Calculated properties

At the r2SCAN level, a (11-20) film of W$_2$Al (approx. thickness: 13 Å, orientation: {110} (parent cubic basis)) shows a work function of 4.93 eV.